{"formula": "otherwise H-passivated Si(001)-(2×1) surface", "case": "band of the umbrella of SiH3 bonded to Si (one mode per cell) at the reacting site after the step Si2H6(g) → Si2H5* + H* (at the two atoms of one dimer (bare Si and bare Si)), 2.4 nm² supercell", "xc": "r²SCAN+rVV10", "remark": "not checked against measurements; this method's intensities are noisy on Si and Ge, and weak ones by twofold or more; the product may have lower forms", "absolute IR intensity A per cell (E-field perpendicular to the surface) [km/mol]": 5.4}